{"compound": "Cs2CuInCl6", "space_group": "P4/mmm, no. 123", "method": "r2SCAN+rVV10", "computed band-gap energy [eV]": 0.00}
{"compound": "LuAgS2", "space_group": "I4_1md, no. 109", "method": "HSE06 hybrid DFT", "computed band-gap energy [eV]": 1.90}
{"compound": "CuBr2", "space_group": "C2/m, no. 12", "method": "HSE06+D3", "computed band-gap energy [eV]": 2.04}
{"compound": "Sr2TaSbO6", "space_group": "I4/m", "method": "HSE06 hybrid DFT", "computed band-gap energy [eV]": 2.71}
{"compound": "KMgH3", "space_group": "Pm-3m", "method": "DFT (PBE)", "computed band-gap energy [eV]": 2.45}
{"compound": "LiScO2", "space_group": "R-3m, no. 166", "method": "r2SCANh", "computed band-gap energy [eV]": 5.39}
{"compound": "ScMgAlC2", "space_group": "P3m1, no. 156", "method": "r2SCAN meta-GGA", "computed band-gap energy [eV]": 1.32}
{"compound": "ThZrCl8", "space_group": "I-4, no. 82", "method": "DD-r2SCANH with spin-orbit coupling", "computed band-gap energy [eV]": 4.88}
{"compound": "ZnMoN2", "space_group": "P6_3/mmc, no. 194", "method": "HSE06 hybrid DFT", "computed band-gap energy [eV]": 0.98}
{"compound": "Ca3PbHfO6", "space_group": "R-3c, no. 167", "method": "HSE06 hybrid DFT", "computed band-gap energy [eV]": 3.58}
{"compound": "K2SnBr6", "space_group": "P1", "method": "DFT (PBEsol)", "computed band-gap energy [eV]": 1.69}
{"compound": "Ba2SrWO6", "space_group": "C2/m, no. 12", "method": "PBE0", "computed band-gap energy [eV]": 5.11}